{"compound": "⅔ F + ⅓ OH on the Si face of 3C-SiC(111) at −0.5% strain", "method": "VASP (HSE06)", "ionization potential [eV]": 7.73}
{"compound": "(111) silicon face of cubic SiC strained by −2.5% with two-thirds of its sites occupied by bromine and the rest by chlorine", "method": "Our DFT code (r2SCAN)", "ionization potential [eV]": 6.33}